{"compound": "clean NiAl(110) surface", "system": "inhibitor layer of aniline (bound by aniline → C6H6N* + ½ H2), 0.92 nm² supercell, coverage of 1.1 molecules/nm²", "method": "r2SCAN+rVV10", "mean length of the N-Ni bonds to the surface [Å]": 2.08, "mean length of the N-Al bonds to the surface [Å]": 1.93, "mean Bader charge of a molecule's largest adsorbed fragment [e]": -0.71, "change in the cell's dipole moment from the uninhibited surface (positive if its positive end points outward) [e Å]": 0.36}
{"compound": "bare NiSi(010) slab cut from the Pnma cell with b as its shortest edge", "system": "inhibitor layer of aniline (bound by aniline → C6H6N* + H*), 1.13 nm² supercell, coverage of 0.9 molecules/nm²", "method": "r2SCAN+rVV10", "remark": "the slab has a lower form", "mean length of the N-Ni bonds to the surface [Å]": 2.10, "mean length of the C-Si bonds to the surface [Å]": 1.90, "mean Bader charge of a molecule's largest adsorbed fragment [e]": -0.64, "change in the cell's dipole moment from the uninhibited surface (positive if its positive end points outward) [e Å]": 0.57}